DFT results

MACE-MPA-0 (machine-learned potential) predicts that O6 Ti1 Y3 (#189) has an atomic volume of 17.6 Å³/atom.